Simulation summary

[r²SCAN+rVV10] caesium tetrachloromercurate in Ama2, no. 40: crystal density = 3.87 g/cc, cohesive energy (E_coh) = 2.78 eV atom⁻¹
[r2SCAN] RbTiO2F in Pmm2, no. 25: K_0 = 59 GPa
[r2SCAN] LiMg2MnH6 in P-3m1, no. 164: enthalpy of formation = -0.25 eV atom⁻¹
[HSE06+D3] Rb2YBiS4 in P2/m, no. 10: net spin moment = 0.00 μB per atom
[r²SCAN+U+rVV10] K3Fe8F24 in Cmmm: crystal density = 3.36 g/cc, decomposition energy (negative if stable) = 46 meV/atom, electronic density of states at the Fermi level N(E_F) = 0.30 per eV per atom
[HSE06] BiCuSe2 in R-3m: calculated E_g (direct) = 1.01 eV
[r2SCAN] BaMnRuH6 in Cc, no. 9: calculated band gap = 1.40 eV
[HSE06] Ag3F8 in P-1, no. 2: maximum atomic magnetic moment μ_max = 0.62 Bohr magnetons, saturation magnetic polarisation J_s = 0.06 T, FM stabilisation energy against the most favourable competing order = 0.0 meV per magnetic atom